- BaCuS3Sm (space group Cmcm, orthorhombic), free holes: r2SCAN + SOC thermopower S with 1e+18 carriers/cm³ at 600 K 669 uV/K, thermopower S with 1e+19 carriers/cm³ at 600 K 471 uV/K, thermopower S with 1e+20 carriers/cm³ at 600 K 283 uV/K, thermopower S with 1e+21 carriers/cm³ at 600 K 126 uV/K
- AgAuTe (space group C2/m, monoclinic), electrons as charge carriers: HSE06 + SOC thermopower S with 1e+18 carriers/cm³ at 300 K 5 uV/K, thermopower S with 1e+19 carriers/cm³ at 300 K 5 uV/K, thermopower S with 1e+20 carriers/cm³ at 300 K 4 uV/K, thermopower S with 1e+21 carriers/cm³ at 300 K -10 uV/K
- β-manganese monosulfide: r2SCAN and HSE06 (remark: signs depend on the cell's orientation) piezoelectric modulus e14 0.14 C/m²
- Cu2GeHgS3Se (space group Cm, monoclinic): r2SCAN (remark: without LO-TO splitting) top zone-centre optical mode 362 cm^-1
- NiAs-type chromium(II) selenide: r2SCAN relative change in cell parameter a (%) for a relative volume change of 1% 0.35, per cent change in c-axis length for a unit-cell volume change of 1 per cent 0.29
- AlGa2MnS6 (space group C2/c, monoclinic), at 600 kelvin: r2SCAN cubic anharmonic force as a percentage of the harmonic force at classical thermal displacements 25, Γ_4ph as a percentage of Γ_total for heat-carrying phonons 17, percentage contribution of tunneling to thermal conductivity 17
- AgB6Ba7O18 (space group P-1, triclinic): r2SCAN square root of the a-axis mean-square displacement of B at 298 K 0.096 angstrom, rms displacement of B along the b axis at 298 K 0.098 angstrom, square root of the c-axis mean-square displacement (MSD) of B at 298 K 0.108 angstrom, square root of the a-axis mean-square displacement of O at 298 K 0.116 angstrom, rms displacement of O along the b axis at 298 K 0.118 angstrom, square root of the c-axis mean-square displacement (MSD) of O at 298 K 0.131 angstrom
- BaMoF6 (space group P-1): r2SCAN+U distance between the nearest molybdenum and fluorine atoms 1.94 angstrom, distance between the nearest barium and fluorine atoms 2.76 angstrom